transition-state theory on rev-vdW-DF2//r2SCAN+rVV10 predicts that the reaction [C4H7O2]* + HfCp(NMe2)3 → NMe2* + [C4H7O2]Hf(C5H5)(NMe2)2 (HfCp(NMe2)3 = (cyclopentadienyl)tris(dimethylamido)hafnium) at a full inhibitor layer of butanoic acid (bound by nPrCOOH + OH* → C4H7O2* + H2O; 3.4 per nm²) on a-SiO₂ with an OH site density of 4.1 sites/nm² (cell footprint 1.45 nm², gas pressure set to 10 Pa) (remark: not checked against measurements; from a constrained structure, not a true saddle; one patch of a glass that a learned potential made; the slab has a lower form; with estimated vibrations) has a log10 of the rate constant of the reaction from the adsorbed state in s⁻¹ (250 °C) of -12.7.
transition-state theory on HSE06-D3(BJ)//r2SCAN+rVV10 predicts that the reaction N-H* + Mo(cht)(CO)3 → N-Mo(CO)3(cht·H)* (Mo(cht)(CO)3 = tricarbonyl(cycloheptatriene)molybdenum) on amorphous Si₃N₄ film surface with NH₂ and NH site densities of 4.3 and 4.3 nm⁻², respectively (cell footprint 1.16 nm², gas pressure set to 10 Pa) (remark: r2SCAN+rVV10 missed its lab check on sticking probabilities; a higher saddle may lie on the way; a lower path may exist; its edge-sharing tetrahedra may be unusually reactive; one patch of a glass that a learned potential made; the slab has a lower form; with estimated vibrations) has a log10 of the rate constant of the reaction from the adsorbed state in s⁻¹ (250 °C) of -3.8.
transition-state theory on optB88-vdW//r2SCAN+rVV10 predicts that the reaction MeSH → SMe* + H* (by S-H scission; MeSH = methanethiol) on a-HfO₂ with an OH site density of 6.7 sites/nm² (cell footprint 1.19 nm², gas pressure set to 10 Pa) (remark: r2SCAN+rVV10 missed its lab check on sticking probabilities; one patch of a glass that a learned potential made; other bonds change too; with estimated vibrations) has a log10 of the rate constant of the reaction from the adsorbed state in s⁻¹ (250 °C) of 8.8.
transition-state theory on optB88-vdW//r2SCAN+rVV10 predicts that the reaction Si-H* + RuCpEt(CO)2 → Si-Et* + RuH(C5H5)(CO)2 (RuCpEt(CO)2 = dicarbonyl(cyclopentadienyl)(ethyl)ruthenium) on Si(100)-(2×1):H with one H per dimer atom (cell footprint 1.18 nm², gas pressure set to 10 Pa) (remark: r2SCAN+rVV10 missed its lab check on sticking probabilities; a lower path may exist; with estimated vibrations) has a log10 of the rate constant of the reaction from the adsorbed state in s⁻¹ (250 °C) of -6.6.
transition-state theory on optB88-vdW//r2SCAN+rVV10 predicts that the reaction InCp → In* + C5H5* (InCp = (cyclopentadienyl)indium) on amorphous Al2O3 with 7.2 OH per nm² (1.11 nm² cell, gas at 10 Pa) (remark: r2SCAN+rVV10 missed its lab check on sticking probabilities; a higher saddle may lie on the way; one patch of a glass that a learned potential made; other bonds change too; the adsorbed molecule has a nearly broken bond; the slab has a lower form; with estimated vibrations) has a log10 of the rate constant of the reaction from the adsorbed state in s⁻¹ (250 °C) of 4.0.
transition-state theory on rev-vdW-DF2//r2SCAN+rVV10 predicts that the reaction Hf(NMe2)4 → Hf(NMe2)3* + NMe2* (Hf(NMe2)4 = tetrakis(dimethylamido)hafnium) at a full inhibitor layer of ethanethiol (bound by EtSH → C2H5S* + ½ H2; 6.3 per nm²), less one molecule per cell, on clean ruthenium (0001) surface (cell footprint 1.57 nm², gas pressure set to 10 Pa) (remark: not checked against measurements; a structure isn't fully relaxed; from a constrained structure, not a true saddle; the inhibitors move aside, over an unknown barrier; with estimated vibrations) has a log10 of the rate constant of the reaction from the adsorbed state in s⁻¹ (250 °C) of -24.4.
transition-state theory on rev-vdW-DF2//r2SCAN+rVV10 predicts that the reaction Mo(MeCp)(CO)2(NO) → Mo(MeCp)(CO)2(NO)* (between the inhibitors; Mo(MeCp)(CO)2(NO) = dicarbonyl(methylcyclopentadienyl)(nitrosyl)molybdenum) at a full inhibitor layer of bis(dimethylamino)dimethylsilane (bound by SiMe2(NMe2)2 → SiC4H12N* + C2H6N*; 1.1 per nm²) on pristine (100) surface of TiN (cell footprint 1.78 nm², gas pressure set to 10 Pa) (remark: not checked against measurements; from a constrained structure, not a true saddle; its electronic state is in doubt; the top may be a constrained point on the way into the layer; with estimated vibrations) has a log10 of the rate constant of the reaction from the adsorbed state in s⁻¹ (250 °C) of 3.9.
transition-state theory on optB88-vdW//r2SCAN+rVV10 gives the reaction Ru(tmm)(CO)3 → Ru(tmm)(CO)2* + CO* (Ru(tmm)(CO)3 = tricarbonyl(trimethylenemethane)ruthenium) at a full inhibitor layer of methanethiol (bound by MeSH → CH3S* + ½ H2; 6.1 per nm²), less one molecule per cell, on clean copper (111) surface (cell footprint 1.48 nm², gas pressure set to 10 Pa) (remark: not checked against measurements; a spectator ligand has slipped on or left its metal; an unconfirmed saddle; the inhibitors move aside, over an unknown barrier; the top may be a constrained point on the way into the layer; with estimated vibrations) a log10 of the rate constant of the reaction from the adsorbed state in s⁻¹ (250 °C) of -6.7.
transition-state theory on optB88-vdW//r2SCAN+rVV10 gives the reaction MoO2(acac)2 → MoO(acac)2* + O* (MoO2(acac)2 = bis(acetylacetonato)dioxomolybdenum) at a full inhibitor layer of butanethiol (bound by BuSH → C4H9S* + ½ H2; 5.9 per nm²), less one molecule per cell, on clean molybdenum (110) surface (cell footprint 1.54 nm², gas pressure set to 10 Pa) (remark: not checked against measurements; from a constrained structure, not a true saddle; the inhibitors move aside, over an unknown barrier; the top may be a constrained point on the way into the layer; with estimated vibrations) a log10 of the rate constant of the reaction from the adsorbed state in s⁻¹ (250 °C) of -12.6.
transition-state theory on optB88-vdW//r2SCAN+rVV10 predicts that the reaction [S]* + Hf(NEtMe)4 → NEtMe* + [S]Hf(NEtMe)3* (Hf(NEtMe)4 = tetrakis(ethylmethylamido)hafnium) at a full inhibitor layer of butanethiol (bound by BuSH → C4H9* + S* + ½ H2; 2.7 per nm²) on clean tungsten (110) surface (cell footprint 1.48 nm², gas pressure set to 10 Pa) (remark: not checked against measurements; an unconfirmed saddle; its electronic state is in doubt; with estimated vibrations) has a log10 of the rate constant of the reaction from the adsorbed state in s⁻¹ (250 °C) of -3.1.